When MoO2* → MoO* + O* on Mo(321) precovered with 16.2 Si/nm² (A = 1.11 nm²) is calculated with harmonic transition-state theory on RPBE//rev-vdW-DF2 (remark: the surface itself rearranges; the barrier may be far too high, as the path may not begin at the reactant's lowest pose; the saddle has no imaginary mode on a rigid slab), the log10 of the forward rate constant in s⁻¹ (200 °C) is -0.7, the log10 of the forward rate constant in s⁻¹ (300 °C) is 1.8 and the log10 of the forward rate constant in s⁻¹ (400 °C) is 3.5.
When Fe_i in α-quartz SiO2 (P3_221) (net magnetization 4 μB (q = +2), 3 μB (q = +1)) is calculated with DD-r²SCAN (remark: such values missed their lab check), the vertical emission energy if radiative (electron capture at charge +2) is 3.49 eV, the vertical photoionization energy (electron release from charge +1) is 5.89 eV, the vertical emission energy if radiative (hole capture at charge +1) is 4.69 eV and the vertical photoionization energy (hole release from charge +2) is 7.10 eV.
When Zn_Si in beta-Si3N4 (net magnetization 1 μB (q = -1), 0 μB (q = -2)) is calculated with HISS (remark: this method missed its lab check), the transition level above valence band (-1/-2) is 1.97 eV and the transition level below conduction band (-1/-2) is 4.65 eV.
We ran r²SCAN on interstitial H next to interstitial H in wurtzite GaN (P63mc) (charge 0, C3v symmetry, local vibrational mode: the 3rd highest of 3, mainly a rattling of the whole H2 molecule) and found that its harmonic wavenumber is 903 cm-1.
When the reaction Hf(O)H2(g) + e⁻ → HfH2⁺(g) + O(g) + 2e⁻ is calculated with ωB97M-V//ωB97X-D3(BJ) (remark: not checked against measurements), the thermochemical threshold energy at 0 K is 14.86 eV.
When the gas-phase dissociative electron attachment e⁻ + Nb(O)Me3 → NbMe3⁻ + O is calculated with CCSD(T)//ωB97X-D3(BJ) (remark: not checked against measurements; some of this molecule's thresholds have a large triples correction), the thermochemical threshold energy at 0 K is 7.48 eV.
We ran PBEsol on rescaled r²SCAN geometries on B trapped at a vacancy of Al in Ti2AlC (P63/mmc) (B next to 4 Al and 4 Ti, including the vacancy's formation, B taken from α-rhombohedral B, removed Al referred to the pure element) (remark: not checked against measurements) and found that its solution energy (without zero-point energy) is 2.41 eV.
When off-center substitutional H at the Si site in tetragonal tungsten silicide (WSi2) (I4/mmm) is calculated with r²SCAN, the relaxation volume (225-site supercell) is -1.8 Å³, the distance from the defect atom to the nearest W atom is 1.76 Å, the displacement of the H defect atom from the center of its site is 0.88 Å and the Bader charge of the H defect atom is -0.29 e.